Computed values

With HSE, we obtain for rhombohedral Au1 S2 Sc1 [R-3m] a theoretical smallest direct gap of 3.12 eV, a ρ_calc of 5.53 g/cm³ and a formation energy with respect to competing phases of 15 meV atom⁻¹.